Computed values

| Compound | Symmetry | Case | Functional | Result |
|---|---|---|---|---|
| InTi2N3 | P-3m1 | (10-10) facet, 10.6 Å film | DFT-PBEsol | surface formation energy 1.57 J/m2 |
| PtNi3Y4Sb4 | P-43m | - | DFT-PBE | Voigt–Reuss–Hill shear modulus 52.43 GPa; Hill-averaged Young's modulus 132.2 GPa; max. Γ phonon freq. (computed cell) 206.7 1/cm; enthalpy of mixing ΔH_mix from the F-43m end members YNiSb and YPtSb 9.540 meV atom⁻¹; Poisson's ratio (Hill) 0.261; longitudinal sound velocity vl (polycrystalline) 4.627 km s⁻¹ |
| Sb4S3Te3 | - | substitutional Br impurity at the S site (5-fold site) in a sheet, 1 in 6 | DFT-PBE | unit-cell parameter a 4.246 Å; cell parameter along the b axis 7.451 Å; thickness excluding van der Waals radii 7.303 Å; mean dopant-site bond length (CN = 5) 3.183 Å; relative change in area per atom 5.950 % |
| W2Al | Fmmm | (001) facet, 13.1 Å film | DFT-r2SCAN | D(E) averaged from about 0.2 eV below to about 0.2 eV above EF 0.783 states/eV per atom |